Simulation summary

formula & space group & theory & result & measured \\
\hline
ZnAl2O4 spinel & - & r2SCAN & lattice thermal conductivity along a at 300 K by the Boltzmann equation in r2SCAN 29.18 W/(m K); lattice thermal conductivity along b at 300 K by the Boltzmann equation in r2SCAN 29.18 W/(m K); lattice thermal conductivity along c at 300 K by the Boltzmann equation in r2SCAN 29.18 W/(m K); free path beyond which half of the heat is carried at 300 K by the Boltzmann equation in r2SCAN 109.0 nm; mean lattice thermal conductivity with one isotope of each element at 300 K by the Boltzmann equation in r2SCAN 30.08 W/(m K); share of the heat-carrying phonons' scattering that is by four-phonon collisions at 300 K by the Boltzmann equation in r2SCAN 2.7 % & thermal conductivity = 27.3 W/(m K) (ceramic, 97.0% dense, xenon flash) \\
LaAsP4 & No. 11 & r2SCAN & lattice thermal conductivity along a at 300 K by the Boltzmann equation in r2SCAN 2.95 W/(m K); lattice thermal conductivity along b at 300 K by the Boltzmann equation in r2SCAN 5.51 W/(m K); lattice thermal conductivity along c at 300 K by the Boltzmann equation in r2SCAN 4.53 W/(m K); free path beyond which half of the heat is carried at 300 K by the Boltzmann equation in r2SCAN 53.3 nm; mean lattice thermal conductivity with one isotope of each element at 300 K by the Boltzmann equation in r2SCAN 4.19 W/(m K); share of the heat-carrying phonons' scattering that is by four-phonon collisions at 300 K by the Boltzmann equation in r2SCAN 5.3 % & - \\
Aurivillius-phase CaBi2Ta2O9 & No. 36 & r2SCAN & lattice thermal conductivity along a at 300 K by the Boltzmann equation in r2SCAN 0.88 W/(m K); lattice thermal conductivity along b at 300 K by the Boltzmann equation in r2SCAN 1.84 W/(m K); lattice thermal conductivity along c at 300 K by the Boltzmann equation in r2SCAN 1.82 W/(m K); free path beyond which half of the heat is carried at 300 K by the Boltzmann equation in r2SCAN 1.7 nm; mean lattice thermal conductivity with one isotope of each element at 300 K by the Boltzmann equation in r2SCAN 1.52 W/(m K); share of the heat-carrying phonons' scattering that is by four-phonon collisions at 300 K by the Boltzmann equation in r2SCAN 17.1 % & - \\
Cu2Al2TeS3 & No. 5 & r2SCAN & lattice thermal conductivity along a at 300 K by the Boltzmann equation in r2SCAN 6.33 W/(m K); lattice thermal conductivity along b at 300 K by the Boltzmann equation in r2SCAN 5.03 W/(m K); lattice thermal conductivity along c at 300 K by the Boltzmann equation in r2SCAN 5.94 W/(m K); free path beyond which half of the heat is carried at 300 K by the Boltzmann equation in r2SCAN 165.3 nm; mean lattice thermal conductivity with one isotope of each element at 300 K by the Boltzmann equation in r2SCAN 5.80 W/(m K); share of the heat-carrying phonons' scattering that is by four-phonon collisions in r2SCAN at 300 K 12.7 % & - \\